r²SCAN on r²SCAN+rVV10 geometries gives an O atom (in CO; bonded to C) of reacted CO (turned into C2H3O (with CH3 from the slab, on Si)) on α-cristobalite SiO₂(101) surface with 4.9 Si-CH₃ groups per nm² (surface coverage 0.61 nm⁻²) (remark: other products may be lower) a Bader charge of O (ground state) of -1.14 e, a Bader charge of O (with the core hole, counting its charge) of -0.66 e and an adsorbate's gain of Bader electrons with the core hole (which overstates the charge transfer) of 0.52.